Computed values

## a-InGaZnO4 (low density, 5.53 g/cc), In atom (bonded to 6 O at 2.06 to 2.26 Å), quenched structure 3, no defects
LAK on r2SCAN geometries results
remark: such values missed their lab check, which had only other elements; a learned potential made the glass
C_Q(¹¹⁵In): 168 MHz

## am-SiO2 with a surface concentration of 4.1 Si-CH3 moieties per nm², C atom (in a molecule with no bond to the surface; bonded to 2 H, N and C; one of 4 alike) of intact adsorbed Hf(NEtMe)4, coverage 0.69 × 10¹⁴ cm⁻²
HSE06 ΔSCF on r2SCAN+rVV10 geometries results
remark: not checked against measurements; one small patch, and a learned potential made the glass
C 1s binding energy shift relative to C bonded to 2 H, N and C in gas-phase Hf(NEtMe)4: -0.71 eV